Simulation summary

Within HSE, the La-decorated O vacancy (2 adjacent Hf replaced with 2 La) in the vicinity of the a-HfO2-on-a-InGa3Zn2O8 interface (within non-crystalline HfO2, 0.2 Å from interface no. 1) (remark: one site in one model) is found to have a total spin magnetic moment (q = 0) of 0.00 μ_B.
Within HSE, the Si-for-C substitution in the near-interface region of the SiO2/4H-SiC(11-20) stack (on the 4H-SiC side, 2.0 Å from interface 2, site with 4 Si nearest neighbors) (remark: one site in one model; its depth differs with its charge) is found to have a total spin magnetic moment (q = +2) of 0.00 μ_B, a minimum bond length at the Si atom (Si–O bond), charge state +2 of 1.602 Å and a Q(Si) from IAO analysis, charge state +2 of 1.37 e.